Computed values

Q: What does DFT-PBE give for a sheet of ZrSnS2Se2 (-2% uniaxial strain along a shortest lattice vector) (remark: doubtful)?
A: The strain energy per atom is 3.557 meV atom⁻¹.